DFT results

Q: What does rev-vdW-DF2 give for an ordered monolayer of the aminosilane C14H16F17NSi (O-H* + R-SiMe2(NMe2) → O-SiMe2R* + HNMe2, R = 1H,1H,2H,2H-perfluorodecyl) on hydroxylated rutile SnO2(110), with 4.7 terminal OH and 4.7 bridging OH per nm² (remark: this kind of calculation missed its lab check; sensitive to the slab's thickness)?
A: The optimal packing density in terms of energy per molecule, comparing 2.33 and 3.11 is 2.33 molecules/nm².

Task: estimate the rev-vdW-DF2 result for an ordered monolayer of the phosphonic acid C12H24F3O3P (R-PO(OH)2 → RPO3H* + H*, R = 12,12,12-trifluorododecyl, H* on a surface anion) on bare rutile TiO2(110) (remark: this kind of calculation missed its lab check; sensitive to the slab's thickness; at one density or more, not every molecule is bonded to the surface; at one density or more, protons moved, so the layer isn't quite the equation's product).
Answer: packing density with the lowest energy per molecule among 2.61, 3.49 and 3.92 2.61 molecules/nm²

Q: What does rev-vdW-DF2 give for an ordered monolayer of the thiol C18H38S (R-SH → RS* + H*, R = octadecyl, H* on a surface anion) on bare (110)-oriented RuO$_{2}$ surface (remark: this kind of calculation missed its lab check; r2SCAN+rVV10's magnetism here may be an artefact; at one density or more, without spin, though the layer may be magnetic)?
A: The packing density with the lowest energy per molecule among 2.55, 3.4 and 5.1 is 2.55 molecules/nm².

Task: estimate the BEEF-vdW on rev-vdW-DF2 geometries result for an ordered monolayer of the amine C4H11N (R-NH2 → RNH2*, R = butyl) on bare (100)-oriented TiC surface (remark: this kind of calculation missed its lab check).
Answer: packing density with the lowest energy per molecule among 3.57, 4.29 and 5.36 3.57 molecules/nm²

Q: What does rev-vdW-DF2 give for an ordered monolayer of the thiol C4H10S (R-SH → RS* + H*, R = butyl, H* on a surface anion) on clean β-Ga$_{2}$O$_{3}$(010) (remark: this kind of calculation missed its lab check)?
A: The packing density with the lowest energy per molecule among 1.46, 2.91 and 4.37 is 1.46 molecules/nm².

Q: What does BEEF-vdW on rev-vdW-DF2 geometries give for an ordered monolayer of the thiol C6H5F9S (R-SH → RS* + ½ H2, R = 1H,1H,2H,2H-perfluorohexyl) on bare (110)-oriented NiAl surface (remark: this kind of calculation missed its lab check)?
A: The packing density with the lowest energy per molecule among 2.47, 2.89 and 3.46 is 3.46 molecules/nm².

Q: What does rev-vdW-DF2 give for an ordered monolayer of the alcohol C12H26O (R-OH → RO* + ½ H2, R = dodecyl) on Rh(111) (clean surface) (remark: this kind of calculation missed its lab check)?
A: The packing density with the lowest energy per molecule among 4.02, 4.6 and 5.36 is 4.02 molecules/nm².

Task: estimate the optB88-vdW on rev-vdW-DF2 geometries result for an ordered monolayer of the carboxylic acid C12H24O3 (R-COOH → RCOO* + ½ H2, R = 11-hydroxyundecyl) on bare Ni(111) (remark: this kind of calculation missed its lab check).
Answer: packing density with the lowest energy per molecule among 3.85, 4.81 and 5.5 4.81 molecules/nm²

Q: What does r2SCAN+rVV10 on rev-vdW-DF2 geometries give for an ordered monolayer of the phosphonic acid C8H19O3P (R-PO(OH)2 → RPO3* + H2, R = octyl) on bare Ta(110) (remark: this kind of calculation missed its lab check)?
A: The packing density with the lowest energy per molecule among 3.72, 4.35 and 5.21 is 3.72 molecules/nm².

Q: What does r2SCAN+rVV10 on rev-vdW-DF2 geometries give for an ordered monolayer of the thiol C12H23F3S (R-SH → RS* + ½ H2, R = 12,12,12-trifluorododecyl) on bare (110)-oriented RuAl surface (remark: this kind of calculation missed its lab check; r2SCAN+rVV10's magnetism here may be an artefact)?
A: The optimal packing density in terms of energy per molecule, comparing 3.19 and 3.99 is 3.99 molecules/nm².

Task: estimate the rev-vdW-DF2 result for an ordered monolayer of the amine C12H27N (R-NH2 → RNH2*, R = dodecyl) on bare Ru(10-10) (remark: this kind of calculation missed its lab check).
Answer: optimal packing density in terms of energy per molecule, comparing 3.49 and 4.36 3.49 molecules/nm²

Q: What does r2SCAN+rVV10 on rev-vdW-DF2 geometries give for an ordered monolayer of the phosphonic acid C11H25O4P (R-PO(OH)2 → RPO3H* + H*, R = 11-hydroxyundecyl, H* on a surface anion) on clean ($\bar{1}$11) surface of monoclinic ZrO$_{2}$ (remark: this kind of calculation missed its lab check; at one density or more, a proton has passed between the heads, so the equation gives their average form; at one density or more, protons moved, so the layer isn't quite the equation's product)?
A: The optimal packing density in terms of energy per molecule, comparing 2.25 and 4.51 is 2.25 molecules/nm².